HSE06 run on rock-salt MgO, complex formed by a Sc substitutional on Mg and a vacancy on the Mg sublattice, charge +2, spin 3/2, about C2v symmetry, nucleus: Mg with 6 O at 2.03 to 2.20 Å, 4.78 Å from the atom with the most spin, mean of 2 alike (remark: the isotropic part lacks core polarization) finished: principal ²⁵Mg hyperfine value (smallest in size) = 1.01 MHz, principal ²⁵Mg hyperfine value (middle in size) = 1.69 MHz, principal ²⁵Mg hyperfine value (largest in size) = 1.69 MHz
PBEsol on HSE06 geometries run on diamond-cubic Ge, complex formed by a Ge vacancy and interstitial H, at the measured lattice, charge 0, spin 1/2, about Cs symmetry, nucleus: Ge with 4 Ge at 2.45 Å, 4.14 Å from the atom with the most spin (remark: probably depends on the cell's size; sensitive to the k-mesh) finished: net spin on the atom (in its Voronoi cell) = 0.027 electrons
harmonic transition-state theory on r2SCAN+rVV10//rev-vdW-DF2 run on the reaction RuO4* → RuO3* + O* on Ru/Si-terminated CsCl-type RuSi(110) precovered with 12.3 O per nm², 0.97 nm² cell (remark: the same calculation in rev-vdW-DF2 missed its lab check on clean surfaces' barriers; the surface itself rearranges; the layer rearranges into a higher form than its reference, and a lower one may exist; an adsorbed state may be short-lived; the layer has a lower arrangement that the search missed; the barrier may be too high, as the path starts above the reactants' lowest state; the search may have missed a lower arrangement of the layer; may include a further rebuilding of the surface; an earlier saddle may be higher; may be too fast, as any rise to the separated fragments isn't counted) finished: log10 of the forward rate constant in s⁻¹ (200 °C) = 3.8, log10 of the forward rate constant in s⁻¹ (300 °C) = 5.4, log10 of the forward rate constant in s⁻¹ (400 °C) = 6.5
HSE06 run on F_O defect in a-Ga-Zn-O (Ga/Zn = 2/1), average of 6 sites where the defect anion has 1 Ga and 1 Zn neighbors, Fermi level at the CBM, relative to ½F2 and ½O2 (remark: a learned potential made the glass; not checked against measurements) finished: formation energy (charge +1) = -0.35 eV
BEEF-vdW on rescaled rev-vdW-DF2 geometries run on Ga in place of one Ti atom 4.5 Å below the Ti(0001) surface (remark: the same calculation in rev-vdW-DF2 missed its lab check on pure metals; magnetic, but relaxed without spin) finished: substitution energy (Ga taken from gaseous GaH3 minus 3/2 H2, Ti returned to solid Ti) = -2.46 eV
ωB97M-V/SMD//B3LYP-D4 run on third transition state in the aqueous cleavage of the In-O bond of In(OH)2(H2O)-OSi(OH)3 (a cluster model of a silicate of In) by H2O2 (keeping its O-O bond), 3 further explicit waters, etchant at 1 mol/L, a path on which the metal first binds the new group; at this point: 2 H transfers finished: In-O Wiberg bond order (bond to the leaving group) = 0.34, intrinsic atomic orbital charge on the central In = 1.57 e, intrinsic atomic orbital charge on the leaving O = -0.99 e
r2SCAN+rVV10 run on cobalt cluster (n = 3) on a bare monoclinic-phase WO3(001) substrate, most stable isomer lying flat on the surface (remark: may include a change of the surface itself) finished: shortest Co-Co distance within the cluster = 2.19 Å, shortest distance to a surface O atom = 1.93 Å, net Bader charge on the cluster = 1.70 e, net Hirshfeld spin moment on the cluster = 6.8 μB, adhesion energy against the free cluster frozen in this shape (positive if bound) = 6.72 eV
r2SCAN run on Re on Mo's site in amorphous Mo2C, mean over sites (remark: not checked against measurements; a learned potential made the glass) finished: substitution energy (against bulk Re and bulk Mo) = 0.22 eV
DD-r2SCAN run on diamond cubic Si, complex formed by substitutional Sb and interstitial N, lowest-energy configuration for each charge state finished: lowest principal value of the elastic dipole (positive if it expands the crystal) (charge 0) = 7.6 eV, middle principal value of the elastic dipole (positive if it expands the crystal) (charge 0) = 8.4 eV, highest principal value of the elastic dipole (positive if it expands the crystal) (charge 0) = 19.2 eV
r2SCAN run on amorphous In-Ga-O with In:Ga = 3:1, In atom (bonded to 5 O; to 6 O without the defect; 2.45 Å from the defect) at an O vacancy holding two H (charge +2; as one H on metal and a hydroxyl; the missing O was bonded to 3 In and 1 Ga; nearest metals In at 2.1 Å, Ga at 2.2 Å, In at 2.2 Å, In at 2.5 Å and In at 3.4 Å) (remark: not checked against measurements; a learned potential made the glass; without the cell's charged background, about 0.2 eV higher per unit of positive charge; with the core hole its sign may differ) finished: initial-state In 1s binding-energy shift (relative to its element's mean in the defect-free film) = -0.29 eV, initial-state In 1s binding-energy shift (relative to the same atom without the defect) = 0.50 eV
LAK on r2SCAN geometries run on 4H-SiC:Mg (P63mc, 1.56% of Si sites, [Mg] = 7.6×10²⁰ cm⁻³), ordered neutral k-site dopants, 4 C neighbors, undoped-host lattice (r2SCAN), site sym. 3m, w/o SOC (remark: not checked against measurements; another form is close in energy, and other methods may prefer it; one dopant per cell can't show mixed charge states) finished: number of free carriers per dopant in the host's bands = 0.00
rev-vdW-DF2 run on reaction HfCp2Cl* → HfCpCl* + (Cp)* on Si-terminated HfSi(210) (axes b < c < a) finished: Hf-C distance in the transition state (breaking bond) = 2.85 Å, magnitude of the transition state's imaginary frequency (rigid slab) = 74 cm-1, net Bader charge on the adsorbate in the transition state = -0.23 e, zero-point correction to the forward barrier = -0.01 eV
r2SCAN run on O-vacancy defect near the interface of an amorphous Hf0.5Zr0.5O2 film on amorphous SiO2, depth in a-Hf0.5Zr0.5O2 = 0.3 Å, relative to interface 1 (remark: one site in one model; shallow levels aren't counted; a lower structure may be missing) finished: stable charge with the Fermi level at the VBM of amorphous Hf0.5Zr0.5O2 = 2 e, stable charge with the Fermi level at the CBM of amorphous Hf0.5Zr0.5O2 = 0.00 e
PBEsol on HSE06 geometries run on α-Al2O3, complex formed by a N substitutional on O and interstitial Cu, charge +3, spin 3/2, about C1 symmetry, nucleus: N with 1 Cu at 1.93 Å and 4 Al at 1.96 to 2.27 Å, part of the defect and with the most spin finished: isotropic ¹⁴N hyperfine coupling a = 7.98 MHz, axial ¹⁴N hyperfine coupling b (A∥ = a + 2b) = -8.02 MHz, net spin on the atom (in its Voronoi cell) = 0.931 electrons
PBE0-D3(BJ)//ωB97X-D3(BJ) run on gas-phase dissociative electron attachment e⁻ + Co(tBu-dad)2 → Co(tBu-dad)⁻ + tBu-dad, tBu-dad: 1,4-di-tert-butyl-1,4-diazabutadiene (remark: not checked against measurements; a ground state's spin is unsure) finished: thermochemical threshold energy at 0 K = 2.55 eV
HSE06 ΔSCF on r2SCAN+rVV10 geometries run on (101) face of alpha-cristobalite SiO2 carrying 4.9 hydroxyls per square nanometre as single silanols, C atom (in C12H21O5Ti; bonded to O and 3 C; one of 2 alike) of the adsorbed product of the step O-Ti(C5Me5)(OMe)2* + O3 → O-Ti(OMe)2(C5Me5O3)* (earlier: Ti(C5Me5)(OMe)3 binds at O-H and loses OMe as MeOH), adsorbate coverage of 0.61 per nm² (remark: not checked against measurements; the product may have lower forms) finished: core-level C 1s binding-energy shift (relative to C bonded to 3 C and Ti in gaseous Ti(C5Me5)(OMe)3) = 2.40 eV
ωB97M-V/C-PCM//B3LYP-D4 with no outer waters run on the aqueous equilibrium [As(H3SiO4)(OH)2] + H4SiO4 ⇌ [As(H3SiO4)2(OH)] + H2O, ligand, in any protonation state: silicate (remark: not checked against measurements, and ωB97M-V/SMD's mean absolute error on binding constants is 9.3 log units) finished: log10 of the equilibrium constant at 25 °C = -0.7
LAK with a full core hole on r2SCAN geometries run on amorphous In-Ga-Zn oxide (In:Ga:Zn = 2:1:3), O atom (neighbours Ga at 1.85 Å (which has 4 O), In at 2.03 Å (4 O), In at 2.18 Å (5 O); 2.21 Å from the defect) at an O vacancy (charge +2; the missing O was bonded to 3 In and 1 Ga; nearest metals In at 2.2 Å, In at 2.3 Å, In at 2.5 Å, Ga at 2.6 Å and Ga at 3.1 Å), 1 eV broadening, energy scale calibrated to ZnO's measured peak (remark: not checked against measurements; a learned potential made the glass) finished: peak cross-section of the O K-edge absorption (1st of 4 peaks) = 0.72 Mb, peak cross-section of the O K-edge absorption (2nd of 4 peaks) = 0.70 Mb, peak cross-section of the O K-edge absorption (3rd of 4 peaks) = 0.88 Mb, peak cross-section of the O K-edge absorption (4th of 4 peaks) = 0.46 Mb
RPBE on rescaled r2SCAN geometries run on Os (P63/mmc), free-standing 1.08 nm thick (0001) film, 5 atomic layers, with 7.7 Cl atoms/nm² adsorbed in an ordered layer on the top face finished: density of states at the Fermi level (per atom of the conductor) = 1.10 states/(eV atom)
PBEsol ΔSCF on r2SCAN+rVV10 geometries run on pristine Pt(111), O atom (bonded to H and C, and to Pt of the surface) of intact adsorbed iPrOH, adsorbate coverage of 0.94 per nm² finished: core-level O 1s binding energy (from the Fermi level, calibrated to one measured line) = 532.15 eV
r2SCAN+rVV10 run on isolated slab with 6 metal-atom layers built from bulk Fm-3m HfO2 in the (100) orientation, after adsorption of 1 H2O per 25 Å² on each of the two surfaces (remark: not checked against measurements; the film left that phase as it relaxed, and what it became depends on the search; sensitive to the arrangement of H) finished: magnitude of the difference between its faces' vacuum levels = 0.00 eV
RPBE//rev-vdW-DF2 run on CHC* dissociation to C2* + H* on O/Ru(10-15) with 8.9 O atoms/nm², cell cross-section 1.35 nm^2 (remark: the layer rearranges into a higher form than its reference, and a lower one may exist; the search may have missed a lower arrangement of the layer) finished: activation barrier from the adsorbed reactant = 0.93 eV, reverse activation barrier from the separately adsorbed products = 0.24 eV, energy of the transition state less that on the clean surface, both relative to the gas = 1.11 eV
HSE06 (partly with r2SCAN force constants) + T-matrix and Boltzmann transport run on wurtzite ZnO (P6_3mc), Cr substitutional on Zn, 1 × 10^20 defects per cm^3, each with charge +1 and 3 unpaired electrons, no scattering by free carriers, mean over crystal directions (remark: the same calculation in r2SCAN missed its lab check on dopants that give free carriers; the defect's scattering is probably a little low; leaves out scattering by the defect's spin or reorientation) finished: reduction of the lattice thermal conductivity at 300 K = 30 %, added thermal resistivity at 300 K = 8.0 m K/kW
optB88-vdW//rev-vdW-DF2 run on reaction Co(acac)3* → Co(CH3C(O)CHC(CH2)O)(acac)2* + H* on Si-terminated CoSi2(111) precovered with 2.0 N(CH3)2 per nm², 1.49 nm² cell, acac: acetylacetonate (remark: the same calculation in rev-vdW-DF2 missed its lab check on clean surfaces' barriers; it binds differently on the clean surface) finished: energy of the transition state less that on the clean surface, both relative to the gas = 0.18 eV
LAK on r2SCAN geometries run on amorphous In-Ga-Zn-O (In:Ga:Zn = 3:2:1), Zn atom (bonded to 4 O; to 5 O without the defect; 2.28 Å from the defect) at an O vacancy holding one H (charge +1; as H on metal; the missing O was bonded to 1 In, 1 Ga and 2 Zn; nearest metals In at 2.0 Å, Zn at 2.1 Å, Zn at 2.3 Å, Ga at 2.5 Å and In at 3.6 Å) (remark: such values missed their lab check; a learned potential made the glass; includes a lasting rearrangement of the glass) finished: quadrupole coupling C_Q of ⁶⁷Zn = 16.8 MHz
ωB97M-V/C-PCM//B3LYP-D4 run on two-HF pathway for Si–N cleavage of the silicon nitride model cluster Si(NH2)(OH)2-NH2 in water, 3 additional explicit water molecules, 1 M preassociated etchant, associative pathway (remark: this method missed its lab check) finished: Gibbs energy of the reactant complex relative to the separated reactants (25 °C) = -12.4 kJ/mol, Gibbs energy of the first transition state relative to the separated reactants (Si-F forms, 25 °C) = 1.5 kJ/mol, Gibbs energy of the first intermediate relative to the separated reactants (adduct, 25 °C) = -44.9 kJ/mol, Gibbs energy of the second transition state relative to the separated reactants (2 H transfers, 25 °C) = -33.9 kJ/mol, Gibbs energy of the second intermediate relative to the separated reactants (adduct, 25 °C) = -79.7 kJ/mol, Gibbs energy of the third transition state relative to the separated reactants (Si-F forms, 25 °C) = -40.7 kJ/mol
optB88-vdW//rev-vdW-DF2 run on the reaction HCN* → CN* + H* on Al/Ir-terminated IrAl(110) precovered with 15.6 Al per nm², 1.02 nm² cell (remark: the same calculation in rev-vdW-DF2 missed its lab check on clean surfaces' barriers; the surface itself rearranges) finished: reverse activation barrier from the separately adsorbed products = 1.03 eV
G0W0@ωB97X-D3(BJ)//ωB97X-D3(BJ) run on gaseous FeCp(CO), name: carbonyl(cyclopentadienyl)iron (remark: not checked against measurements) finished: binding energy of occupied level 25 (counted from the highest, with levels of like energy grouped) = 34.2 eV
rev-vdW-DF2 run on reaction H2* + Cl* → HCl* + H* on Co/Si-terminated CoSi(100) precovered with 8.5 Cl per nm², cell cross-section 1.17 nm^2 (remark: not checked against measurements; the surface itself rearranges; the layer rearranges into a higher form than its reference, and a lower one may exist) finished: reaction energy (each species adsorbed separately) = -0.45 eV
transition-state theory with Eckart tunneling on r2SCAN-D4//ωB97X-D3(BJ) run on oxidative addition reaction Pt(CH2CHCH2)2 + N2H4 → Pt(CH2CHCH2)2(NH2)2 in the gas phase (remark: the same calculation in ωB97M-V missed its lab check on rates; spin-contaminated; may be far slower at low pressure) finished: log10 of the rate constant in cm³ molecule⁻¹ s⁻¹ (100 °C, high-pressure limit) = -38.5, log10 of the rate constant in cm³ molecule⁻¹ s⁻¹ (200 °C, high-pressure limit) = -33.3, log10 of the rate constant in cm³ molecule⁻¹ s⁻¹ (300 °C, high-pressure limit) = -29.8, log10 of the rate constant in cm³ molecule⁻¹ s⁻¹ (400 °C, high-pressure limit) = -27.3
HSE06 on r2SCAN geometries run on glassy In2O3, O atom (bonded to 4 In; to 3 In without the defect; 2.72 Å from the defect) at an O vacancy (charge +2; the missing O was bonded to 4 In; nearest metals In at 2.3 Å, In at 2.5 Å, In at 2.5 Å, In at 2.7 Å and In at 3.7 Å) (remark: such values missed their lab check; a learned potential made the glass) finished: quadrupole coupling C_Q of ¹⁷O = -2.44 MHz
r2SCAN run on amorphous In-Ga-O with In:Ga = 1:2, In atom (bonded to 6 O; 3.91 Å from the defect) at interstitial H (charge -1; as a hydroxyl; nearest metals Ga at 2.4 Å, Ga at 2.5 Å, Ga at 2.5 Å, In at 2.9 Å and Ga at 3.2 Å) (remark: not checked against measurements; a learned potential made the glass; metals trap two of the electrons, and in HSE06 such forms are almost never as stable as charge +1; without the cell's charged background, about 0.2 eV higher per unit of positive charge; with the core hole its sign may differ) finished: initial-state In 1s binding-energy shift (relative to its element's mean in the defect-free film) = -0.47 eV, initial-state In 1s binding-energy shift (relative to the same atom without the defect) = -0.15 eV